First-principles data

- InCdPS (space group R3m): DFT (PBEsol) (remark: without LO-TO splitting) highest zone-center phonon frequency 315 cm-1
- Al3PAsSb (space group C2221): BEEF-vdW volume 24.7 Å³/atom
- Rb₂KCsTe₂ (space group P3̄m1): vdW-DF formation energy -1.21 eV/atom
- chalcostibite CuSbS2 (space group Pnma), at 6 GPa: sX-LDA calculated smallest direct gap 1.768 eV; vs expt.: CuSbS2 (Pnma) at ambient pressure: smallest direct gap = 1.6 eV (300 K, optical absorption)
- Nb₂PdSe₆ (space group C2/m), at the lattice parameters of PdNb₂S₆: r²SCAN+rVV10 (remark: without LO-TO splitting) highest zone-center phonon frequency 314 cm-1
- AlWN3 (space group Ama2): PET-OMAD-S (machine-learned potential) formation energy -0.56 eV/atom
- AgGa3As2Se2 (space group P-4m2): HSE06 hybrid DFT lattice constant a 4.008 Å, lattice constant c 12.00 Å, density 5.385 g/cm³, mean distance to the nearest neighbour 2.478 Å, shortest distance from Se to its first shell of neighbours 2.454 Å, longest distance from Se to its first shell of neighbours 2.660 Å
- zinc blende GaSb, biaxial ε_∥ = -2%, (001) plane: M06-SX calculated smallest direct gap 1.151 eV, energy relative to the unstrained cell 7.525 meV/atom, mean in-plane stress, positive in tension -1.988 GPa; vs expt.: unstrained GaSb (sphalerite, F-43m): band gap = 0.72 eV (at Γ)
- Mo₄CoNb (space group Cmm2), biaxial ε_∥ = +0.8%, (001) plane: r2SCAN meta-GGA density of states within about 0.2 eV of the Fermi level 0.734 states/eV per atom, energy relative to the unstrained cell 2.402 meV/atom, mean in-plane stress, positive in tension 3.084 GPa
- RhTa₃ (space group Fm3̄m): PBEsol+SOC calculated band gap 0.00 eV; vs expt.: RhTa3 (A15, Pm-3n): band gap = 0 eV (a metal, no gap)
- Ga₂Al₂ScN₅ (space group R3m): r2SCAN meta-GGA volume 11.6 Å³/atom
- Ge₂Bi₂S₅ (space group P3̄m1): rVV10 (remark: without LO-TO splitting) highest zone-center phonon frequency 261 cm-1
- Sc2SbTe (space group P4/mmm): r2SCAN meta-GGA density 5.543 g/cm³, mean distance to the nearest neighbour 2.938 Å, lattice constant a 4.159 Å, lattice constant c 5.875 Å, mean distance from the Sc site to its 6 nearest neighbours 2.940 Å
- 2H-SnS2 (space group P-3m1), +0.8% biaxial strain in the (10-10) plane: CHGNet 0.3.0+D3(BJ) (machine-learned potential) energy relative to the unstrained cell 0.459 meV/atom, mean in-plane stress, positive in tension 0.415 GPa
- Ta₂CaO₆ (space group C2/m): HISS calculated band gap 6.65 eV; vs expt.: Ta2CaO6 (phase not stated): band gap = 4.0 eV
- SiHF₃ (space group Cmc2₁): vdW-DF-cx volume 12.9 Å³/atom
- MoV₂Nb (space group C2): DFT-LDA (remark: doubtful: it includes the strain energy of another functional's geometry) energy of mixing from V3Mo and Nb3Mo in the Immm structure 47.23 meV/atom
- NiAl4Sn (space group P4/mmm): r2SCAN meta-GGA density 4.295 g/cm³, mean distance to the nearest neighbour 2.506 Å, lattice constant a 4.083 Å, lattice constant c 6.617 Å, mean distance from the Sn site to its 8 nearest neighbours 2.838 Å
- Cs₂As₂TeSSe₄ (space group P1): PET-MAD-S 1.6 (machine-learned potential) (remark: without LO-TO splitting) highest zone-center phonon frequency 282 cm-1
- MgSF (space group C2/m): PBEsol+D3 volume 16.2 Å³/atom
- AlInSc₂N₄ (space group Cmmm): r2SCAN meta-GGA hole mass (harmonic mean over directions) 0.348 m_e
- Sn₄AuPtMg₂Ba₄ (space group Imm2): r²SCAN+SOC density of states within about 0.4 eV of the Fermi level 0.664 states/eV per atom
- Cd2ZnSe3 (space group Imm2): r2SCAN meta-GGA lattice constant a 4.203 Å, lattice constant b 12.67 Å, lattice constant c 6.004 Å, density 5.475 g/cm³, mean distance to the nearest neighbour 2.522 Å, mean distance from Cd to its 4 nearest neighbours 2.649 Å
- Au₃La₃SbAs₂H₃ (space group R3): PET-MAD-S 1.6 (machine-learned potential) shear modulus (Hill average) 30.91 GPa, Young's modulus (Hill average) 81.52 GPa, highest zone-centre vibration of the computed cell 1163 cm⁻¹, energy of mixing from LaAuAsH and LaAuSbH in the P3m1 structure 4.255 meV/atom, Poisson's ratio (Hill average) 0.319, longitudinal speed of sound in a polycrystal 3.571 km/s